Computed values

Within GGA-PBEsol, Co5Ga6V [Immm] is found to have a cell volume per atom of 12.1 Å^3/atom.